Calculated properties

tetragonal Sr2TiTaO6 in P4/mmm, no. 123, -3% strain applied along the [100] axis by PBE+rVV10L => density of states N(E) averaged over approximately E_F ± 0.2 eV 0.216 states/eV per atom
cubic Ru7Co in Im-3m, no. 229 by DFT (PBEsol) => density of states N(E) averaged over approximately E_F ± 0.2 eV 1.818 states/eV per atom, spin polarization ratio near the Fermi energy -4.32 %, largest atomic spin magnetic moment 1.502 μ_B